Simulation summary

When a substitutional Si impurity at the Mn site (Si(Mn)) in MnB2 (manganese diboride) in P6/mmm (1 of 8 replaced) is calculated with GGA-PBEsol (remark: not the ground state), the lattice constant a is 2.968 Å, the lattice constant c is 2.931 Å, the mean distance from the doped site to its 12 nearest neighbours is 2.235 Å and the change in volume per atom is 1.670 %.

We ran PET-OMat-S (machine-learned potential) on molybdenum nickel arsenide (MoNiAs) in P-62m and found that its formation energy is -0.18 eV per atom.

When Cd4TeSe2S in Cm is calculated with Stillinger-Weber (force field), the transverse speed of sound in a polycrystal is 2.289 km/s and the elastic Debye temperature is 248.3 K.

When a (100)-oriented surface of Mn-Fe-Ni compound MnFe2Ni3 in P4/nmm (5.2 Å slab) is calculated with GGA-PBEsol, the work function is 4.73 eV.